r²SCAN run on Y2Ni2Si (C2/c, monoclinic) finished: volume per atom = 17.8 Å³/atom
r²SCAN run on Ca2Ni4RuGe3 (P-4m2) finished: volume per atom = 16.0 Å³/atom